Calculated properties

Crystal	Symmetry	Case	Theory	ΔH$_{sol}$(S on C site) [eV]	Solution energy of S on the C site at saturation [eV]	Volume change per S atom substituting for C [Å^3]
Ti$_5$Al$_2$C$_3$ MAX phase	-	isolated S solute atom	r²SCAN	-2.02	1.31	7.5
Zr$_4$GaC$_2$	Cmcm	isolated S solute atom	r²SCAN	-3.51	0.31	9.9
Zr$_2$AlC MAX phase	P6$_3$/mmc	isolated S solute atom	r²SCAN	-2.71	1.07	7.4
ZrNb$_5$C$_5$	C2/m	isolated S solute atom	r²SCAN	-0.70	2.48	10.5
Nb$_2$C	P$\bar{3}$m1	isolated S solute atom	r²SCAN	-1.03	1.37	7.9
V$_3$SiC$_2$	P6$_3$/mmc	isolated S solute atom	r²SCAN	0.80	2.49	13.2
Hf$_5$TaC$_4$	C2/m	isolated S solute atom	r²SCAN	-2.27	1.30	10.1
Ti$_2$Mo$_2$C$_3$	C2/m	isolated S solute atom	r²SCAN	0.01	2.36	9.6